Co2AlRh3Se2S6(0001) surface (R-3m, #166) by r2SCAN+rVV10 -> surface energy 1.08 J/m2
Mg4Ni6Ge2O12(AsO4) (Cm, #8), (111) face by DFT (r2SCAN) -> surface energy 1.06 J/m2
cubic YSn3(111) surface by DFT (r2SCAN) -> surface energy 0.44 J/m2
NaZnSnSb(100) surface (P21, #4) by DFT (r2SCAN) -> surface energy 0.38 J/m2
Rb2KBi3O9 (P4/mmm), (201) surface by DFT (r2SCAN) -> surface energy 0.78 J/m2
Li2WSiN4 (I-4), (213) surface by DFT (r2SCAN) -> surface energy 1.72 J/m2
InAl3Sb4(310) surface (P-43m, #215) by r2SCAN+rVV10 -> surface energy 0.80 J/m2
Cs2Sn2S3(310) surface (I213, #199) by DFT (r2SCAN) (remark: perhaps lowered by a distortion) -> surface energy 0.23 J/m2
Hg2In4Sn3(118) surface (I4/mmm, #139) by DFT (r2SCAN) -> surface energy 0.30 J/m2
aluminium antimonide(11-20) surface (P63mc, #186) by DFT (r2SCAN) -> surface energy 0.61 J/m2
Mg2Al3Si5(102) surface (P4/mmm, #123) by DFT (r2SCAN) (remark: perhaps lowered by a distortion) -> surface energy 0.54 J/m2
In4GeTe5(100) surface (I4/m, #87) by r2SCAN+rVV10 -> surface energy 0.41 J/m2
GdFeCoNi3(011) surface (Amm2, #38) by DFT (r2SCAN) -> surface energy 1.82 J/m2
NiGe4As2(201) surface (Pnma, #62), non-spin-polarized by DFT (r2SCAN) -> surface energy 0.61 J/m2
MgBeBN (P-3m1), (01-13) surface by DFT (r2SCAN) -> surface energy 1.52 J/m2
AgGaSnSiP4(213) surface (I-4, #82) by DFT (r2SCAN) (remark: may be polar) -> surface energy 0.90 J/m2
β-BiFeO3 (Pnma), (010) surface by r2SCAN+U -> surface energy 0.90 J/m2
MnFeCo2(210) surface (Fm-3m, #225) by DFT (r2SCAN) -> surface energy 2.66 J/m2
LaOsGe3 (I4mm), (103) surface by r2SCAN+rVV10 -> surface energy 1.50 J/m2
C2H6B2F2 (P-1), (2-11) surface by r2SCAN+D4 -> surface energy 0.11 J/m2
ZnSb2(210) surface (P21/c, #14) by r2SCAN+rVV10 -> surface energy 0.51 J/m2
NaV2Te4(100) surface (C2/m, #12) by DFT-PBEsol -> surface energy 0.25 J/m2
Y8Pt8O27 (C2), (110) surface by DFT (r2SCAN) (remark: may be polar) -> surface energy 1.81 J/m2
ErHg3 (P63/mmc), (10-10) surface by DFT (r2SCAN) -> surface energy 0.62 J/m2
BeZnSnGeAs4(110) surface (I-4, #82) by DFT (r2SCAN) -> surface energy 0.77 J/m2
1T-HfS2 (P-3m1), (0001) surface by r2SCAN+rVV10 -> surface energy 0.16 J/m2
Sr2Hf3O8 (C2/m), (31-1) surface by DFT (r2SCAN) -> surface energy 0.90 J/m2
beryllium monoxide(11-20) surface (P63mc, #186) by DFT (r2SCAN) -> surface energy 1.64 J/m2
K2GeH3 (P3m1), (0001) surface by DFT (r2SCAN) -> surface energy 0.19 J/m2
Pb2S3(20-3) surface (C2/m, #12) by r2SCAN+rVV10 -> surface energy 0.32 J/m2
TiW3(11-23) surface (R-3m, #166) by DFT (r2SCAN) -> surface energy 3.35 J/m2
MgFeH3 (Pm-3m), (221) surface by DFT (r2SCAN) -> surface energy 1.04 J/m2